Computed values

TiRhAg [C2/c, no. 15] | DFT-r2SCAN | average of the 12 shortest interatomic distances from the Ag site: 2.823 Å
Ag₂SCl₆ [C2/m, no. 12] | DFT-r2SCAN | average of the 12 shortest interatomic distances from the Ag site: 3.369 Å